DFT results

Within harmonic transition-state theory on rev-vdW-DF2, *CHCHC → *CCHC + *H over Rh(111) (remark: this method missed its lab check on barriers) is found to have a log10 of the forward rate constant in s⁻¹ (200 °C) of 6.4, a log10 of the forward rate constant in s⁻¹ (300 °C) of 7.6, a log10 of the forward rate constant in s⁻¹ (400 °C) of 8.4 and a log10 of the backward rate constant in s⁻¹ (300 °C, per site at unit coverages) of 8.6.